DFT results

Compound	System	Method	Remark	Energy (enthalpy) relative to AbbA BccB stacking [meV per unit cell]	Spacing of the atomic planes bounding the van der Waals gap [Å]
parallel-stacked bilayer InSe halfway between the AbbA BccB and AbbA CaaC stackings	vertical pressure Pz = 1 GPa, site labels in bottom-up order, uppercase anions	rev-vdW-DF2	not checked against measurements; sensitive to the choice of valence shells	31.94	2.970